Simulation summary

[GGA-PBEsol] SbRhF₆ (R3̄, no. 148): V/N = 15 Å³/atom
[WC] Cu₂YLaS₄ (P3̄m1, no. 164), biaxially strained by +1.5% in the (112̄0) plane: V/N = 27 Å³/atom
[SevenNet-0 (machine-learned potential)] InRh₂Fe (R3̄m, no. 166), biaxially strained by +2% in the (0001) plane (remark: not the ground state): V/N = 16 Å³/atom
[rigid-ion Morse (force field)] TiSi3O8 (Cmmm): V/N = 9 Å³/atom